{"formula": "sapphire (aluminium oxide)", "case": "Co_i center, net magnetization 3 μB (q = +2), 2 μB (q = +1)", "xc": "DFT-HSE06", "ε(+/2+) − Ev [eV]": 3.58, "Ec − ε(+/2+) [eV]": 4.53}
{"formula": "bare Mo(110) vs. amorphous Si3N4 (4.3 nm⁻² NH2, 4.3 nm⁻² NH)", "case": "initial uptake of bis(tert-butylimido)bis(dimethylamido)molybdenum after the inhibitor (dimethylamino)trimethylsilane (100 Pa; a full layer wherever it stays), p_precursor = 10 Pa", "xc": "transition-state theory on rev-vdW-DF2//r2SCAN+rVV10 (no better than guessing on published processes)", "remark": "this method missed its lab check on sticking probabilities; first steps on ideal surfaces, not a film's selectivity; one patch of a glass that a learned potential made; the slab has a lower form; this approach missed its lab check on selectivity; uptake on Mo(110) may be too low", "lg of the substrate-to-substrate uptake rate ratio, Mo(110) divided by Si3N4, T = 150 °C": -8.3}
{"formula": "thermal Ir ALD on Ir(111) using Ir(EtCp)(CO)2 followed by N2H4", "case": "doses: 10 Pa for 2 s then 100 Pa for 10 s, with 5 s purges", "xc": "a mean-field microkinetic model on r2SCAN+rVV10//rev-vdW-DF2 (worse than guessing on published processes)", "remark": "this model missed its lab check; the precursor already loosens a ligand as it lands; the model has no sink for the precursor's carbon, so any that stays limits growth; no growth of Ir, with solid C favoured; that may be false, as this functional puts deposition too far uphill", "net Ir deposition per ALD cycle at 200 °C [atoms/nm²]": 0.00}
{"formula": "amorphous InGaZnO4", "case": "O atom (of a hydroxyl; neighbours Ga at 1.89 Å (which has 4 O), In at 2.25 Å (6 O); H at 0.984 Å; 0.98 Å from the defect) at interstitial H (charge -1; as a hydroxyl; nearest metals Ga at 2.5 Å, In at 2.7 Å, In at 2.9 Å, In at 2.9 Å and Zn at 3.0 Å)", "xc": "DFT-r2SCAN", "remark": "such values missed their lab check; a learned potential made the glass; it may ionize in a larger cell; metals trap two of the electrons, and in HSE06 such forms are almost never as stable as charge +1; includes a lasting rearrangement of the glass", "¹⁷O NMR quadrupolar coupling parameter C_Q [MHz]": -6.05, "quadrupolar asymmetry parameter ηQ": 0.74}
{"formula": "the reaction SiH3N(CH3)2* → SiH2N(CH3)2* + H* on Si-terminated hexagonal MoSi2(10-11)", "xc": "RPBE//rev-vdW-DF2", "remark": "not checked against measurements; the surface itself rearranges", "reaction energy relative to isolated adsorbed species, without coadsorbate interactions [eV]": -0.98}
{"formula": "O vacancy near the interface of SiO2 on the polar faces of 4H-SiC", "case": "5.2 Å into the amorphous SiO2 from interface 1, the Si face, (0001), of 4H-SiC against SiO2, total charge 0, reaction: Si-Si + H2O → Si-OH + H-Si", "xc": "r2SCAN + harmonic transition-state theory", "remark": "one path at one site in one model; only H's modes are counted, with one too many at the saddle; no tunnelling; not checked against measurements", "kf,H/kf,D at 125 °C": 2.3, "kf,H/kf,D at 400 °C": 1.5, "ratio of reverse rate constants for H and D, kr(H)/kr(D), at 125 °C": 1.2, "ratio of reverse rate constants for H and D, kr(H)/kr(D), at 400 °C": 1.0}
{"formula": "β-Si3N4", "sg": "P63/m", "case": "Pt on Si's site, net spin 1 μB at charge -1 and 0 μB at charge -2", "xc": "HSE06 + one-dimensional multiphonon theory", "remark": "the spin is unsure; from an extrapolated curve; other routes probably dominate; such values missed their lab check badly, and real capture can be far faster", "direct multiphonon hole capture cross-section at 300 K, charge state -2 [cm²]": 1.1e-22, "direct multiphonon hole capture cross-section at 150 K, charge state -2 [cm²]": 1.3e-23, "direct multiphonon hole capture cross-section at 450 K, charge state -2 [cm²]": 1.1e-21, "direct multiphonon hole capture coefficient at 300 K for the defect in charge state -2 [cm³/s]": 1.3e-15, "thermal activation energy of σp near 300 K, hole capture by the defect in charge state -2 [eV]": 0.12}
{"formula": "one extra Mg atom in 7% F fluorosilicate glass (SiOF)", "case": "net charge 0, mean of per-cell minimum-energy sites", "xc": "r2SCAN+rVV10 on r2SCAN geometries", "remark": "not checked against measurements; the glass is a bond-switching model", "heat of solution relative to bulk Mg [eV]": 0.70, "solution energy relative to an isolated Mg atom [eV]": -1.12}
{"formula": "CO2(a) → CO(a) + O(a) on the Ru(10-11) facet", "xc": "rev-vdW-DF2", "d(C–O) at the transition state for the bond being cleaved [Å]": 1.68, "abs(ν_imag) at the TS, rigid slab [cm⁻¹]": 421, "transition-state net Bader charge of the adsorbate [e]": -0.94, "E_ZPE(TS) − E_ZPE(IS) [eV]": -0.04}
{"formula": "W5Si3", "sg": "I4/mcm", "case": "stoichiometric crystal", "xc": "RPBE + transition-state theory with r2SCAN vibrations", "remark": "the same calculation in r2SCAN missed its lab check on diffusion in compounds; leaves out a mechanism that could be faster; a lower path may exist", "activation energy for net-transport (non-tracer) diffusion of Si along the c axis at 300 °C [eV]": 1.62, "log₁₀(Dc / cm² s⁻¹) for net Si transport at 100 °C (non-tracer)": -25.1, "log₁₀(Dc / cm² s⁻¹) for net Si transport at 300 °C (non-tracer)": -17.5, "log₁₀(Dc / cm² s⁻¹) for net Si transport at 400 °C (non-tracer)": -15.4}
{"formula": "lone tantalum adatom on suspended monolayer 1H-MoSe2 with a molybdenum monovacancy", "xc": "r2SCAN+rVV10", "remark": "this method missed its lab check", "Eb at the lowest-energy site, relative to the free atom (positive = bound) [eV]": 14.70, "relative energy of the deepest site (zero: Ta atom in its bulk) [eV]": -6.40, "energy change from an adatom on the pristine sheet to the most stable site [eV]": -12.19}
{"formula": "BH overlayer on Rh(111)", "case": "slab cell with a surface area of 1.01 nm²", "xc": "r2SCAN+rVV10//rev-vdW-DF2", "remark": "the slab's lower magnetic state isn't used", "E_form per adsorbate (mean, 15.9 nm⁻², reference states BH3(g), H2(g)) [eV]": -2.00, "E_form per adsorbate (mean, 17.9 nm⁻², reference states BH3(g), H2(g)) [eV]": -1.80, "E_form per adsorbate (mean, 19.9 nm⁻², reference states BH3(g), H2(g)) [eV]": -1.64, "E_form per adsorbate (mean, 23.8 nm⁻², reference states BH3(g), H2(g)) [eV]": -1.33}
{"formula": "Mo(OH)(a) → MoO(a) + H(a) on the Mo(321) facet", "xc": "optB88-vdW//rev-vdW-DF2", "remark": "this method puts whole depositions too far uphill", "reaction energy relative to isolated adsorbed species, without coadsorbate interactions [eV]": -1.20}
{"formula": "AlN(10-10), with one NH2 on each top Al and one H on each top N", "case": "band of the wag of NH2 bonded to Al and Hf (mixed with the twist of NH2 bonded to Al and Hf; one mode per cell) at the reacting site after the step N-H* + Hf(NMe2)4 → N-Hf(NMe2)3* + HNMe2, 0.9 nm² cell", "xc": "DFT-PBEsol", "remark": "not checked against measurements; the product may have lower forms; rough, from few k-points", "integrated IR absorption intensity per cell, summed over both in-plane polarisations [km/mol]": 79}
{"formula": "monoclinic HfO2", "sg": "P21/c", "case": "interstitial F next to interstitial H, net spin 1 μB at charge -1 and 0 μB at charge -2, in a metastable form at charge -1", "xc": "DFT-r2SCAN", "remark": "one charge is never the lowest (negative U); the pair isn't bound at some charges; this method missed its lab check", "ε(2-/-) − Ev [eV]": 2.07, "Ec − ε(2-/-) [eV]": 2.51}
{"formula": "α-quartz silicon dioxide", "sg": "No. 154", "case": "Cd_Si center, net magnetization 1 μB (q = -1), 0 μB (q = -2)", "xc": "HISS", "remark": "the carrier changes its orbital on the way; such barriers missed their lab check, and real ones can be far lower", "classical electron-capture energy barrier from the crossing of the configuration-coordinate curves, initial charge -1 [eV]": 2.09, "ΔEb for e⁻ capture (Marcus), initial charge state -1 [eV]": 2.07, "Marcus barrier for valence-band hole capture by the -2 charge state [eV]": 0.86}
{"formula": "reaction Al(CH3CH(CH2)CH3)3* → Al(CH3CH(CH2)CH3)2* + CH3CH(CH2)CH3* on Al-terminated θ-CuAl2(001) precovered with 2.7 CH3CH(CH2)CH3 per nm²", "case": "slab cell with a surface area of 1.83 nm²", "xc": "harmonic transition-state theory on RPBE//rev-vdW-DF2", "remark": "the layer rearranges into a higher form than its reference, and a lower one may exist; it may split as it lands; the search may have missed a lower arrangement of the layer; no saddle, as the path falls straight to the products; may be too fast, as any rise to the separated fragments isn't counted; the reactant is unbound in this method, so this means little", "log10 of the forward rate constant in s⁻¹ at 200 °C": 9.6, "log10 of the forward rate constant in s⁻¹ at 300 °C": 10.2, "log10 of the forward rate constant in s⁻¹ at 400 °C": 10.6}
{"formula": "bismuth-doped 3C-SiC (F-43m) with [Bi_C] = 7.6×10²⁰ cm⁻³ (1.56% of that sublattice)", "case": "neutral dopants in a periodic supercell, undoped r2SCAN lattice parameters, without SOC", "xc": "DFT-r2SCAN", "remark": "the same calculation in HSE06 missed its lab check", "calculated change in Eg on adding as many electrons to the undoped host in jellium [eV]": -0.006, "conductivity effective mass of the undoped host with an equal electron concentration in jellium [mₑ]": 0.343, "unscreened ħω_p (undoped host, same electron count, jellium background) [eV]": 1.74}
{"formula": "hydrogen-covered 4H-SiC(0001)", "case": "neutral Ge atom on Si's site, in-plane supercell area 0.98 nm²", "xc": "r2SCAN+rVV10", "Bader charge of the Ge atom (in the top atomic layer) [e]": 1.49, "Bader charge of the Ge atom (in the third atomic layer) [e]": 1.56, "Bader charge of the Ge atom (in the fifth atomic layer) [e]": 1.54}
{"formula": "rhenium", "sg": "No. 194", "case": "copper on a rhenium site at an I2-type (0001) stacking fault", "xc": "RPBE on r2SCAN geometries", "remark": "not checked against measurements", "segregation energy at the site closest to the fault plane (negative = bound) [eV]": 0.144, "minimum segregation energy among sites near the fault, negative if attractive [eV]": 0.037}
{"formula": "monoclinic ZrO2", "sg": "P21/c", "case": "Mg on Zr's site, charge -1, spin 1/2, about C1 symmetry, nucleus: O with 3 Zr at 2.03 to 2.18 Å, 2.87 Å from the atom with the most spin", "xc": "r2SCAN on HSE06 geometries", "remark": "this charge is never the stable one", "¹⁷O quadrupole coupling constant [MHz]": -1.08, "Voronoi spin population of the atom [electrons]": 0.041}
{"formula": "amorphous InGaZnO_x (In/Ga/Zn molar ratio 3/2/1)", "case": "hydroxyl's O at interstitial H (charge -1; with two electrons trapped on metals)", "xc": "HSE06 ΔSCF on r2SCAN geometries", "remark": "a learned potential made the glass; some sites may ionize in a larger cell; some sites include a lasting rearrangement of the glass; most sites are probably less stable than at charge +1", "O 1s binding energy shift scatter (1σ, 8 sites) [eV]": 0.33}
{"formula": "bare Cu(111)", "case": "trimethylaluminium adsorbed on a full inhibitor layer of butanethiol (bound by BuSH → C4H9S* + ½ H2; 6.1 per nm²), 1.48 nm² cell, gas at 10 Pa", "xc": "transition-state theory on optB88-vdW//r2SCAN+rVV10", "remark": "not checked against measurements; with estimated vibrations", "log10 θeq of the intact molecule at 250 °C, neglecting reactions": -8.1}
{"formula": "amorphous InGaZnO_x (In/Ga/Zn molar ratio 1/1/4)", "case": "O atom (neighbours Ga at 1.87 Å (which has 4 O), Ga at 2.01 Å (5 O), Zn at 2.06 Å (4 O), Zn at 2.08 Å (4 O)), melt-quench model no. 2, without defects, 1 eV smearing, energy calibration from the experimental ZnO peak position", "xc": "r2SCAN with a full core hole", "remark": "such values missed their lab check; a learned potential made the glass", "O K-edge XANES onset energy at σ = 0.25 Mb [eV]": 533.06, "intensity-weighted mean energy of the O K-edge absorption (528–548 eV) [eV]": 538.49, "O K-edge XAS peak position (1st of 2 peaks) [eV]": 535.4, "O K-edge photoabsorption peak location (no. 2 of 2) [eV]": 537.1}
{"formula": "magnesium aluminum oxide spinel", "case": "Li_Mg center", "xc": "DD-RSH-CAM", "remark": "a lower state may be missing; the host's gap may be too wide; this method missed its lab check", "acceptor ionization energy (-/0) [eV]": 2.58, "Ec − ε(-/0) [eV]": 6.66}
{"formula": "CH3N(CH3)CH2CHNCH3/CoSi2(111) (Si-terminated)", "xc": "rev-vdW-DF2", "remark": "this method missed its lab check", "chemisorption or physisorption energy (negative if bound) [eV]": -2.07, "ΔEf (vs. CH4(g), NH3(g), H2(g)) [eV]": 3.94}
{"formula": "Ag at the Cu(111)/TaN(0001) coincidence interface with N-terminated WC-type TaN", "case": "solute replacing Cu, d = 0.8 Å from the interface plane, solute density 1/0.66 nm⁻², coincidence cell 4:3, twist 30°, ε(TaN) = -0.6%, -0.6%", "xc": "DFT-r2SCAN", "remark": "not checked against measurements; an idealized interface, with no sites tried inside the TaN", "impurity segregation energy with respect to the substitutional position in bulk Cu (negative = attractive) [eV]": 0.31}
{"formula": "Mo(NH2)(HF)F adsorbed on Mo/N-terminated β-Mo2N(001)", "xc": "rev-vdW-DF2", "length of the N–H bond in the adsorbed state [Å]": 1.03}
{"formula": "an O vacancy with added 2 H near the interface of amorphous HfO2 on amorphous InGaZn4O7", "case": "5.4 Å into the amorphous HfO2 from interface 1", "xc": "DFT-r2SCAN", "remark": "one site in one model; one charge is only metastable; the passivant doesn't stay bonded at the defect; the defect moves or rebonds away from this site; the same calculation in HSE06 missed its lab check", "thermodynamic transition level ε(+4/+2) relative to the valence band maximum of amorphous InGaZn4O7 [eV]": 2.10}
{"formula": "gaseous As4", "case": "name: tetraarsenic", "xc": "binary-encounter-Bethe (BEB) theory on Hartree-Fock orbitals with an ωB97M-V threshold", "remark": "not checked against measurements", "peak electron-impact TICS [Å²]": 16.9, "position of the maximum in the electron ionisation cross-section [eV]": 50}
{"formula": "Al substituting for Ir in amorphous Ir45Ta55", "case": "mean across local environments, one per site", "xc": "DFT-r2SCAN", "remark": "this method missed its lab check; a learned potential made the glass; only 2 sites gave a value; sites were chosen for an easy hop of the host's atom", "vacancy-hop activation energy relative to Ir self-diffusion (migration barrier difference minus binding energy) [eV]": 0.19}
{"formula": "Ir(acac)2 adsorbed on Al/Ir-terminated IrAl(110)", "case": "acac: acetylacetonate", "xc": "rev-vdW-DF2", "q_ads (Bader) [e]": -2.00, "ΔWF on adsorption, 1.79 nm² per adsorbate [eV]": -0.74, "highest harmonic vibrational frequency of the adsorbate [cm⁻¹]": 3052}